DFT results

Compound; Case; Functional; Remark; Transition level above valence band of Si0.75Ge0.25 (0/-1) [eV]
interstitial H near the interface of SiO2 on relaxed Si0.75Ge0.25(001); 0.2 Å into the Si0.75Ge0.25 from interface 1, bonded to 2 Si at charge +1, bonded to 1 Si at charge -1; HISS; "one site in one model; a metastable level in HSE06; its depth differs with its charge; the same calculation in HSE06 missed its lab check"; 0.80